| compound | space group | case | functional | remark | result |
|---|---|---|---|---|---|
| monoclinic ZrO2 | P21/c | Mg on Zr's site next to N on O's site, charge 0, spin 1/2, on the O site with 3 Zr at a mean 2.09 Å, about C1 symmetry, nucleus: Zr with 6 O at 2.11 to 2.22 Å and 1 N at 2.24 Å, 2.24 Å from the atom with the most spin | DD-PBE0 on HSE06 geometries | - | quadrupole coupling eQVzz/h of ⁹¹Zr -22.5 MHz; net spin on the atom (in its Voronoi cell) -0.007 electrons |
| hafnium zirconium oxide (HfZrO4) | No. 7 | Ga_Hf-W_Hf pair, polar orthorhombic phase, Hf and Zr in alternate (001) planes, charge 0, spin 1/2, about C1 symmetry, nucleus: Zr with 7 O at 2.06 to 2.27 Å, 3.39 Å from the atom with the most spin | PBEsol on HSE06 geometries | not checked against measurements | quadrupole coupling eQVzz/h of ⁹¹Zr 30.9 MHz |